| Formula | Case | Theory | Result |
|---|---|---|---|
| first intermediate in the aqueous cleavage of the Ti-O bond of Ti(OH)3-OTi(OH)3 (a cluster model of TiO2) by acetic acid | 3 further explicit waters, etchant at 1 mol/L, a path on which the metal first binds the new group; at this point: with the bond whole and a new group other than water on the metal | B3LYP-D4/C-PCM | Ti-O distance (bond to the leaving group) 1.811 Å |
| second intermediate (Int2) for HF2⁻ attack on Ti(OH)3-OTi(OH)3 (a cluster representing TiO2) leading to Ti–O bond rupture in water | 1 further explicit water, etchant at 1 mol/L, a path on which the metal first binds the new group; at this point: with the bond whole and a new group other than water on the metal | B3LYP-D4/C-PCM | Ti-O distance (bond to the leaving group) 1.931 Å |
| transition state 3 in the aqueous-phase Ti–O scission of the TiO2 model cluster Ti(OH)3-OTi(OH)3 by H3PO4 | 1 further explicit water, etchant at 1 mol/L, a path on which the metal first binds the new group; at this point: Ti-O forms | B3LYP-D4/C-PCM | Ti-O distance (bond to the leaving group) 1.901 Å; magnitude of the imaginary frequency 69 cm-1; Ti-O distance (forming bond) 2.845 Å; angle between the forming bond and the bond to the leaving group 80 degrees |